Computed values

At the RPBE on r²SCAN+rVV10 geometries level, a polar Pca2_1 Hf0.5Zr0.5O2(001) slab between the Ti faces of two TiN(111) electrodes shorted together (8 cation planes thick, ordered alloy, rock-salt TiN strained to fit the film, single domain, polarization counted from cubic fluorite, with Ge in place of all the outermost cations at its top interface, polarized away from the top interface) (remark: not checked against measurements; an interface reacted; the film became distorted at an interface) shows an out-of-plane electric field in the film (negative if it opposes the polarization) of -10.0 MV/cm.